CoCu₂Al₄ (No. 65)
functional: r2SCAN
theoretical VBM–CBM gap: 0.0 eV

Mn₄P₂O₉ (No. 62)
functional: vdW-DF
theoretical VBM–CBM gap: 1.0 eV

FeCu₃ (No. 139)
functional: HSE03
theoretical VBM–CBM gap: 0.0 eV

AgPd₂Zn (No. 123), initial space group Cmmm
functional: HSE06
theoretical VBM–CBM gap: 0.0 eV

In₃Al₃As₄Sb₂ (No. 8)
functional: HSE06
theoretical VBM–CBM gap: 0.6 eV

CuPt2NiAl4 (Cmmm)
functional: LAK
theoretical VBM–CBM gap: 0.0 eV

Mo₃Ag (No. 223)
functional: HSE06
theoretical VBM–CBM gap: 0.0 eV

C14H16Cl2N2O6 (P-1), at 2 GPa
functional: r2SCAN+D3(BJ)-ATM
theoretical VBM–CBM gap: 1.6 eV

Mg₄Sn₃ (No. 71), shear strain of +3.6% between the [100] and [010] directions
functional: TASK
theoretical VBM–CBM gap: 0.0 eV

Ca₂Au₂AsSb (No. 156), +3% biaxial strain in (0001), no Poisson relaxation
functional: HSE06
theoretical VBM–CBM gap: 0.0 eV

sodium dimolybdate (No. 2)
functional: PBE0-1/3
theoretical VBM–CBM gap: 6.4 eV

MgZn3Se4 (P-4m2), on the lattice of CdZn3Se4
functional: r2SCAN
theoretical VBM–CBM gap: 2.1 eV

Au₂ClF₃ (No. 5), C2-ordered, unlike-pair fraction 38%
functional: mBEEF
theoretical VBM–CBM gap: 0.2 eV

BaSbS₂F (No. 14)
functional: HSE06+D3(BJ)
theoretical VBM–CBM gap: 2.6 eV

InWN₃ (No. 26)
functional: r2SCAN
theoretical VBM–CBM gap: 1.2 eV

Ti₄Ni₅Ga (No. 123)
functional: LDA
theoretical VBM–CBM gap: 0.0 eV